Calculated properties

crystal & case & functional & remark & binding energy to the surface (negative if bound) [eV] \\
\hline
ZrCp(NMe2)3 adsorbed on a free monolayer of MoS2 & adsorbed as the whole molecule, 0.72 per square nanometre & r²SCAN+rVV10 & not checked against measurements & -0.76 \\